Simulation summary

Calculations on CoCuInSb [No. 10] with mBEEF yield an electronic density of states near the Fermi level (within about 0.2 eV) of 0.475 states/eV per atom.
Calculations on TaMnAu6 [C2/m] with BEEF-vdW yield an electronic density of states near the Fermi level (within about 0.2 eV) of 0.495 states/eV per atom, a spin polarization P close to the Fermi level of -18.16 % and a largest single-site spin moment (m_max) of 4.136 Bohr magnetons.
Calculations on CoNiB₂ [No. 26] with PBEsol+SOC (remark: doubtful: the average over energy may be far from the value at the Fermi level itself, and can even change the other way) yield an electronic density of states near the Fermi level (within about 0.2 eV) of 0.588 states/eV per atom.
Calculations on Ba₂WTiO₆ [No. 225] (fixed Sr₂WTiO₆ cell) with DFT (PBEsol) yield an electronic density of states near the Fermi level (within about 0.2 eV) of 0.266 states/eV per atom.
With DFT (PBEsol), we obtain for PtCu₃ [No. 129] ((001) plane strained biaxially by +2.4%, remaining dimensions unchanged) an electronic density of states near the Fermi level (within about 0.2 eV) of 0.534 states/eV per atom and an avg. in-plane stress (+ = tension) of 8.739 GPa.
With HSE06 hybrid DFT, we obtain for GaAs [No. 194] an electronic density of states near the Fermi level (within about 0.2 eV) of 0.308 states/eV per atom and an average band velocity magnitude at E_F of 10.16 10⁵ m/s.
With DFT (PBEsol), we obtain for TiNi₇ [No. 187] (remark: doubtful) an electronic density of states near the Fermi level (within about 0.2 eV) of 1.501 states/eV per atom.
With DFT (PBEsol), we obtain for NiCoPd3Al [P-6m2] an electronic density of states near the Fermi level (within about 0.2 eV) of 1.096 states/eV per atom, a spin polarization P close to the Fermi level of -68.62 % and a largest single-site spin moment (m_max) of 1.944 Bohr magnetons.
With r2SCAN meta-GGA, we obtain for Ge6SiC [P3m1] (-3.6% biaxial strain in the (0001) plane, other dimensions held) an electronic density of states near the Fermi level (within about 0.2 eV) of 0.083 states/eV per atom, a strain energy of 37.41 meV per atom and an avg. in-plane stress (+ = tension) of -8.883 GPa.
With vdW-DF-cx, we obtain for ZrRhGa [No. 194] an electronic density of states near the Fermi level (within about 0.2 eV) of 0.561 states/eV per atom and a relative energy vs. the P6̄2m polymorph of 52.72 meV per atom.
With LDA (VWN), we obtain for HfRh [No. 123] an electronic density of states near the Fermi level (within about 0.2 eV) of 0.966 states/eV per atom and an average band velocity magnitude at E_F of 5.130 10⁵ m/s.
With r2SCAN meta-GGA, we obtain for NaUO₄ [No. 166] (biaxially strained by +2.4% in the (0001) plane) an electronic density of states near the Fermi level (within about 0.2 eV) of 0.398 states/eV per atom, a strain energy of 13.08 meV per atom and an avg. in-plane stress (+ = tension) of 6.221 GPa.
Calculations on Hf3Te2 [I4/mmm] (+2.4% biaxial strain in the (001) plane) with LAK yield an electronic density of states near the Fermi level (within about 0.2 eV) of 0.467 states/eV per atom.
Calculations on MgCoAu₂B [No. 123] with DFT (PBEsol) yield an electronic density of states near the Fermi level (within about 0.2 eV) of 0.556 states/eV per atom, a spin polarization P close to the Fermi level of -33.25 % and a largest single-site spin moment (m_max) of 0.800 Bohr magnetons.
Calculations on CrPd₄Au₃ [No. 139] with DFT (PBEsol) yield an electronic density of states near the Fermi level (within about 0.2 eV) of 0.733 states/eV per atom, a spin polarization P close to the Fermi level of 58.75 %, a largest single-site spin moment (m_max) of 3.017 Bohr magnetons, an E_MAE (easy axis > 0) of -0.126 meV per atom, a MAE density (easy axis if positive) of -1.323 MJ/m³ and an atomic orbital magnetic moment (most magnetic element) of 0.006 Bohr magnetons.
With mBEEF, we obtain for Ni₂CuGa [No. 123] an electronic density of states near the Fermi level (within about 0.2 eV) of 0.302 states/eV per atom.
With DFT (PBEsol), we obtain for FeCo4Pd2Pt3 [Pmm2] an electronic density of states near the Fermi level (within about 0.2 eV) of 1.079 states/eV per atom, a spin polarization P close to the Fermi level of -66.35 % and a largest single-site spin moment (m_max) of 2.909 Bohr magnetons.
Calculations on Mg7Sn [Fm-3m] (+2% biaxial strain in the (001) plane) with DFT (PBEsol) yield an electronic density of states near the Fermi level (within about 0.2 eV) of 0.401 states/eV per atom, a strain energy of 3.612 meV per atom and an avg. in-plane stress (+ = tension) of 1.042 GPa.
With r2SCAN meta-GGA, we obtain for Pt3Cu4 [R3m] (at 3 GPa) an electronic density of states near the Fermi level (within about 0.2 eV) of 0.454 states/eV per atom.
With DFT (PBEsol), we obtain for RhLiZnGa [No. 6] an electronic density of states near the Fermi level (within about 0.2 eV) of 0.285 states/eV per atom.
Calculations on Ir₂Al₃ [No. 139] with vdW-DF-C09 yield an electronic density of states near the Fermi level (within about 0.2 eV) of 0.596 states/eV per atom.
With DFT (PBEsol), we obtain for LuCoGe₃ [No. 107] an electronic density of states near the Fermi level (within about 0.2 eV) of 0.289 states/eV per atom, a G_Hill of 43.97 GPa, a Hill Young's modulus E_H of 116.7 GPa, a C11 of 182.3 GPa, a C12 of 73.86 GPa and a C13 of 79.68 GPa.
With DFT (PBEsol), we obtain for WGe₂ [No. 180] an electronic density of states near the Fermi level (within about 0.2 eV) of 0.300 states/eV per atom.
With DFT-LDA, we obtain for LaCoIn₆ [No. 123] an electronic density of states near the Fermi level (within about 0.2 eV) of 0.454 states/eV per atom.
With N12, we obtain for Sc₃Zr₂N₄ [No. 166] an electronic density of states near the Fermi level (within about 0.2 eV) of 0.337 states/eV per atom.
Calculations on Ti₅NbC₂ [No. 6] with AM05 yield an electronic density of states near the Fermi level (within about 0.2 eV) of 0.738 states/eV per atom.
Calculations on VPbO₂ [No. 166] with r2SCAN meta-GGA yield an electronic density of states near the Fermi level (within about 0.2 eV) of 0.525 states/eV per atom, an average band velocity magnitude at E_F of 2.889 10⁵ m/s and a spin polarization P close to the Fermi level of 86.24 %.
Calculations on Co5Pd3 [R3m] (spins ferromagnetic) with r2SCAN+rVV10 yield an electronic density of states near the Fermi level (within about 0.2 eV) of 0.841 states/eV per atom, a spin polarization P close to the Fermi level of -66.69 % and a largest single-site spin moment (m_max) of 2.162 Bohr magnetons.
Calculations on MgFe₃O₄ [No. 221] (collinear up-up-down state) with r2SCAN meta-GGA yield an electronic density of states near the Fermi level (within about 0.2 eV) of 0.399 states/eV per atom, a spin polarization P close to the Fermi level of -74.66 %, a largest single-site spin moment (m_max) of 3.546 Bohr magnetons and an energy difference E − E(ferromagnetic start) of 112.6 meV per Fe atom.
With DFT (PBEsol), we obtain for La₃Cu₂Sn₄ [No. 12] (biaxially strained by +2% in the (100) plane) an electronic density of states near the Fermi level (within about 0.2 eV) of 0.414 states/eV per atom, a strain energy of 9.314 meV per atom and an avg. in-plane stress (+ = tension) of 2.820 GPa.
With rVV10, we obtain for Ta2PdS6 [C2/m] (+1.5% biaxial strain in the (001) plane, other dimensions held) an electronic density of states near the Fermi level (within about 0.2 eV) of 0.101 states/eV per atom, a strain energy of 3.273 meV per atom and an avg. in-plane stress (+ = tension) of 1.754 GPa.
With DFT (PBEsol), we obtain for auricupride (AuCu₃) (+1.2% [001]/[110] shear strain) an electronic density of states near the Fermi level (within about 0.2 eV) of 0.295 states/eV per atom, an average band velocity magnitude at E_F of 8.483 10⁵ m/s, a strain energy of 0.284 meV per atom and a shear stress τ of 0.795 GPa.